Q: What does LDA give for AuAgCs2Te2 (P-6m2)?
A: The computed bandgap is 0.00 eV.

Experimentally, SnMgO3 (phase not stated) has an optical gap of 3.38 eV (film, direct allowed, spray-deposited from 1:1 Mg:Sn solution, annealed at 500 C, Tauc plot).
Q: What does HSE06 give for SnMgO3 (Cmcm)?
A: The computed bandgap is 3.76 eV.

Q: What does LDA give for InSc3O (Pm-3m)?
A: The computed bandgap is 0.00 eV.

Q: What does r2SCAN-L give for Al2PtMo5 (P-4m2)?
A: The computed bandgap is 0.00 eV.

Task: estimate the r²SCAN result for Pb2Ir4Cu3 (P-3m1).
Answer: computed bandgap 0.00 eV

Q: What does GW (G0W0 from HSE06) give for InSc2N3 (C2/c)?
A: The computed bandgap is 2.61 eV.

Task: estimate the DD-r2SCANH result for Be2SSe (P-4m2) (at 3 GPa).
Answer: computed bandgap 3.87 eV

Q: What does HSE06 give for NbLaBa2O6 (I4/m)?
A: The computed bandgap is 4.60 eV.

Task: estimate the OFR2 result for GaTlK2Se6 (Cm).
Answer: computed bandgap 0.29 eV

In experiments on unstrained Be (P63/mmc), the band gap is 0 eV (a metal, no gap).
Q: What does PBEsol+D3(BJ) give for Be (P63/mmc) (+1.8% shear strain between [0001] and [11-20])?
A: The computed bandgap is 0.00 eV.

Task: estimate the r2SCAN+D4 result for Ga4Se5S (Cm).
Answer: computed bandgap 1.16 eV

Task: estimate the HSE06 result for HfGe2TiO8 (Cmm2).
Answer: computed bandgap 3.55 eV

Q: What does HSE12 give for tetragonal SiS2?
A: The computed bandgap is 4.54 eV.

Q: What does rVV10 give for SbPTeSe2 (Cm)?
A: The computed bandgap is 0.17 eV.

Q: What does HSE06 give for NaBaAs (F-43m) (on the lattice of NaBaSb)?
A: The computed bandgap is 1.22 eV.

Task: estimate the PBEsol result for ZrSnSe4 (I-4) (on the lattice of SnGeSe4).
Answer: computed bandgap 0.89 eV

Task: estimate the LDA result for Co2NiGe2 (R3m) (+1.6% uniaxial strain along [11-20]).
Answer: computed bandgap 0.00 eV

Task: estimate the HSE06 result for Ga3ZnPt4Ge4 (P-43m).
Answer: computed bandgap 0.00 eV

Q: What does HLE17 give for CoTiSi (P-62m)?
A: The computed bandgap is 0.00 eV.

Task: estimate the PBEsol result for Mg2CdSc6In3 (C2/m) (+2.4% biaxial strain in the (100) plane).
Answer: computed bandgap 0.00 eV

Q: What does TM give for WZrCrN3 (P3m1)?
A: The computed bandgap is 0.00 eV.

Q: What does r2SCAN0 give for HgTl2PbCl4 (C2/m) (-2% biaxial strain in the (100) plane)?
A: The computed bandgap is 3.25 eV.

Q: What does PBEsol give for ZrAl4SiO10 (Amm2)?
A: The computed bandgap is 4.60 eV.

In experiments on unstrained GaMo2C (MAX phase, P63/mmc), the band gap is 0 eV (a metal, no gap).
Q: What does LDA give for GaMo2C MAX phase (P6_3/mmc) (+1% uniaxial strain along [1-100])?
A: The computed bandgap is 0.00 eV.